Computed values

compound, space group, method, cell volume per atom [Å³/atom]
BaMoAs2O8, C2/m, PW91, 16
TiIrSi2, Pmc2_1, MACE-MPA-0 (machine-learned potential), 14